[DFT (PBE)] orthorhombic PbReO4Cl (Pmn21): formation energy per atom = -1.55 eV per atom
[r2SCAN meta-GGA] rhombohedral NaSb3O8 (R-3): formation energy per atom = -1.54 eV per atom
[r2SCAN+U+rVV10] rhombohedral Cs2NaMoCl6 (R3): formation energy per atom = -1.91 eV per atom
[r2SCAN+rVV10] hexagonal CsH (P63/mmc): formation energy per atom = -0.23 eV per atom [observed: CsH (cubic, Fm-3m): formation enthalpy -50 kJ/mol]
[r2SCAN meta-GGA] orthorhombic Cs2CuO2 (Ibam): formation energy per atom = -1.03 eV per atom
[r2SCAN meta-GGA] rhombohedral Li3W3N5 (R3m): formation energy per atom = -0.74 eV per atom
[r2SCAN+rVV10] hexagonal CsRhP (P63/mmc): formation energy per atom = -0.42 eV per atom
[r2SCAN meta-GGA] cubic Ti3Ni (Pm-3n), spin-paired calculation: formation energy per atom = -0.17 eV per atom